[DFT-r2SCAN] titanium (Ti) in #194, sheared along [2-1-10] on (0001), cell otherwise free to relax (remark: in r2SCAN the structure is unstable, or nearly so, even before it's strained; sensitive to the electronic smearing): true shear stress τ at γ = 1.4% = 0.74 GPa, true shear stress τ at γ = 3.5% = 1.82 GPa, true shear stress τ at γ = 7% = 3.49 GPa, true shear stress τ at γ = 10.5% = 4.82 GPa, true shear stress τ at γ = 14% = 5.73 GPa, true shear stress τ at γ = 17.5% = 6.21 GPa
[RPBE] AlN in P63mc, ordered alloy with C on 1 of 8 N sites, wurtzite structure, neutral Al8N7C cell of symmetry Cm, in shear on (10-10) along [-12-10], other stresses relaxed (remark: the magnetic moment jumps along the path; the cell distorts with no load, and only one orientation of that was followed): true shear stress τ at γ = 1.4% = 1.20 GPa, true shear stress τ at γ = 3.5% = 2.79 GPa, true shear stress τ at γ = 7% = 5.76 GPa, true shear stress τ at γ = 10.5% = 8.29 GPa, true shear stress τ at γ = 14% = 11.2 GPa, true shear stress τ at γ = 17.5% = 13.4 GPa
[DFT-PBEsol] Ge in Fd-3m, ordered alloy with Mg on 1 of 16 Ge sites, neutral Ge15Mg cell of symmetry F-43m, in shear on (111) along [11-2], other stresses relaxed: true shear stress τ at γ = 1.4% = 0.31 GPa, true shear stress τ at γ = 3.5% = 0.76 GPa, true shear stress τ at γ = 7% = 1.49 GPa, true shear stress τ at γ = 10.5% = 2.18 GPa, true shear stress τ at γ = 14% = 2.74 GPa, true shear stress τ at γ = 17.5% = 3.14 GPa
[DFT-r2SCAN] silicon (Si) in #227, sheared along [11-2] on (111), cell otherwise free to relax: true shear stress τ at γ = 42% = 9.09 GPa, true shear stress τ at γ = 45.5% = 8.84 GPa
[DFT-PBEsol] niobium nitride (NbN) in #225, sheared along [110] on (001), cell otherwise free to relax (remark: in r2SCAN the structure is unstable, or nearly so, even before it's strained): true shear stress τ at γ = 38.5% = 28.4 GPa, true shear stress τ at γ = 42% = 30.0 GPa, true shear stress τ at γ = 45.5% = 29.7 GPa
[DFT-r2SCAN] silicon carbide (SiC) in #186, polytype 4H, shear plane (11-20), shear direction [0001], other σij = 0: true shear stress τ at γ = 21% = 33.0 GPa, true shear stress τ at γ = 24.5% = 37.1 GPa, true shear stress τ at γ = 28% = 40.5 GPa, true shear stress τ at γ = 31.5% = 43.3 GPa
[DFT-PBEsol] copper (Cu) in #225, sheared along [100] on (001), cell otherwise free to relax: true shear stress τ at γ = 12.2% = 7.03 GPa, true shear stress τ at γ = 14% = 5.43 GPa
[DFT-PBEsol] carbon (C) in #227, sheared along [-1-12] on (111), cell otherwise free to relax: true shear stress τ at γ = 1.4% = 7.02 GPa, true shear stress τ at γ = 3.5% = 17.9 GPa, true shear stress τ at γ = 7% = 36.5 GPa, true shear stress τ at γ = 10.5% = 55.4 GPa, true shear stress τ at γ = 14% = 74.4 GPa, true shear stress τ at γ = 17.5% = 92.9 GPa
[DFT-r2SCAN] iron (Fe) in #229, sheared along [100] on (001), cell otherwise free to relax (remark: functionals differ widely for this metal): true shear stress τ at γ = 14% = 10.8 GPa, true shear stress τ at γ = 14.4% = 10.6 GPa, true shear stress τ at γ = 14.9% = 9.60 GPa
[DFT-r2SCAN] nickel monoaluminide (NiAl) in #221, sheared along [11-1] on (123), cell otherwise free to relax: true shear stress τ at γ = 1.4% = 0.80 GPa, true shear stress τ at γ = 3.5% = 2.10 GPa, true shear stress τ at γ = 7% = 4.30 GPa, true shear stress τ at γ = 10.5% = 6.51 GPa, true shear stress τ at γ = 14% = 8.36 GPa, true shear stress τ at γ = 17.5% = 9.88 GPa
[RPBE] nickel monosilicide (NiSi) in #62, MnP-type, b < a < c, (101)[010] shear, all other stress components relaxed (remark: not well converged with the k-mesh, so an early peak may not be real): true shear stress τ at γ = 1.4% = 1.54 GPa, true shear stress τ at γ = 3.5% = 3.83 GPa, true shear stress τ at γ = 7% = 7.42 GPa, true shear stress τ at γ = 8.8% = 8.97 GPa, true shear stress τ at γ = 9.6% = 9.60 GPa, true shear stress τ at γ = 10.5% = 9.72 GPa
[DFT-r2SCAN] niobium (Nb) in #229, sheared along [11-1] on (123), cell otherwise free to relax: true shear stress τ at γ = 1.4% = 0.38 GPa
[DFT-PBEsol] BaTiO3 in P4mm, tetragonal perovskite structure, in shear on (001) along [010], other stresses relaxed (remark: in r2SCAN the structure is unstable, or nearly so, even before it's strained): true shear stress τ at γ = 1.4% = 1.13 GPa, true shear stress τ at γ = 1.92% = 1.70 GPa, true shear stress τ at γ = 2.4% = 2.27 GPa, true shear stress τ at γ = 3.5% = 3.37 GPa, true shear stress τ at γ = 7% = 6.73 GPa, true shear stress τ at γ = 10.5% = 9.29 GPa
[DFT-r2SCAN] alumina (Al2O3) in #167, corundum structure, (0001)[-1100] shear, all other stress components relaxed (remark: past the first instability in r2SCAN): true shear stress τ at γ = 21% = 23.4 GPa, true shear stress τ at γ = 22.8% = 23.3 GPa, true shear stress τ at γ = 24.5% = 22.4 GPa
[RPBE] zinc oxide (ZnO) in #186, hexagonal wurtzite, shear plane (10-10), shear direction [-12-10], cell otherwise free to deform: true shear stress τ at γ = 21% = 6.99 GPa, true shear stress τ at γ = 24.5% = 7.42 GPa, true shear stress τ at γ = 26.2% = 7.46 GPa, true shear stress τ at γ = 28% = 7.42 GPa, true shear stress τ at γ = 29.8% = 7.21 GPa, true shear stress τ at γ = 31.5% = 6.83 GPa